PBE0-D3(BJ) gives gaseous Ta(allyl)Cl4 a shortest Ta-C distance (centre to ligand) of 2.206 Å, a longest Ta-C distance (centre to ligand) of 2.765 Å, a shortest Ta-Cl distance (centre to ligand) of 2.271 Å, a longest Ta-Cl distance (centre to ligand) of 2.326 Å, an intrinsic atomic orbital charge on the central Ta of 1.34 e and a Bader charge on the central Ta of 2.52 e.
PBE0-D3(BJ) predicts that gaseous TaCpCl4 has a shortest Ta-C distance (centre to ligand) of 2.403 Å, a longest Ta-C distance (centre to ligand) of 2.422 Å, a Ta-Cl distance (centre to ligand) of 2.348 Å, an intrinsic atomic orbital charge on the central Ta of 1.33 e and a Bader charge on the central Ta of 2.49 e.
ωB97X-D3(BJ) gives gaseous TaEt⁺ (quartet, rearranged, cation of: ethyltantalum) a shortest Ta-C distance of 2.061 Å.
ωB97X-D3(BJ) gives gaseous TaMe5 (name: pentamethyltantalum) a shortest Ta-C distance (center to ligand) of 2.143 Å, a longest Ta-C distance (center to ligand) of 2.175 Å, a smallest C-Ta-C angle of 82 degrees and a largest C-Ta-C angle of 136 degrees.